First-principles data

atomic H adsorbed on Ru(10-15) precovered with 1.2 dmbd per nm², 1.69 nm² cell, dmbd: 2,3-dimethylbutadiene by r²SCAN+rVV10//rev-vdW-DF2 (remark: the same calculation in rev-vdW-DF2 missed its lab check on clean surfaces) -> ΔE_f (vs. H2(g)) -0.78 eV
SiCl3/Si-terminated NiSi2(111) with an Cl precoverage of 5.2 nm⁻², 1.15 nm² surface supercell by rev-vdW-DF2 (remark: this method missed its lab check on clean surfaces) -> ΔE_f (vs. HCl(g), SiH4(g), H2(g)) -2.87 eV, ΔΔE_ads vs. clean surface (positive = weaker binding) 0.46 eV
CH2CCHC adsorbed on Al/Cu-terminated θ-CuAl2 (101) slab by RPBE//rev-vdW-DF2 (remark: the same calculation in rev-vdW-DF2 missed its lab check) -> formation energy (reference species: CH4(g), H2(g)) 6.86 eV
interstitial O near the interface of HfO2/SiO2 on Si(110), 2.3 Å into the amorphous HfO2 from interface 3, the second interface of SiO2 with HfO2, bonded to 3 Hf + 1 O at charge 0, bonded to 2 Hf at charge -2, Fermi level at the VBM of Si, against O2 molecules by r2SCAN meta-GGA (remark: one site in one model; not converged with the cell's size; not checked against measurements) -> formation energy of the -2 charge state -1.26 eV